loss of H from adsorbed AlH(N(CH₃)₂) to adsorbed Al(N(CH₃)₂) plus adsorbed H on Ni₂Al₃(10-11) (Al termination) / optB88-vdW//rev-vdW-DF2 (remark: the same calculation in rev-vdW-DF2 missed its lab check; an earlier saddle may be higher) / forward barrier Ea,fwd, referenced to the adsorbed reactant: 0.54 eV